According to GGA-PBE, substitutional Ga on the Sn site (GaSn) in Ba2SnO4 (I4/mmm, #139) (1 in 5) has a net spin magnetization integrated over the cell of 1 μ_B and a maximum site-projected spin moment of 0.127 μ_B.
According to LAK, a neutral vacancy on the Nb sublattice (VNb) in TaNbO5 (C2/m, #12) (28-atom cell) has a net spin magnetization integrated over the cell of 1 μ_B and a maximum site-projected spin moment of 0.389 μ_B.
At the PW91 level, a neutral vacancy on the As sublattice (VAs) (site 3 of 4) in Ga4AlPAs4 (P1, #1) (30-atom cell) (remark: doubtful) shows a net spin magnetization integrated over the cell of 0.000 μ_B and a maximum site-projected spin moment of 0.000 μ_B.
According to GGA-PBE, Nb substituting for Ti in TiSiC2 (R3m) (1 in 7) has a net spin magnetization integrated over the cell of 0.950 μ_B and a maximum site-projected spin moment of 0.066 μ_B.